Co5Pd3 (#156), (11-20)-oriented surface, 3.9 Å thin film / hybrid DFT (HSE06) / calculated E_gap 0.00 eV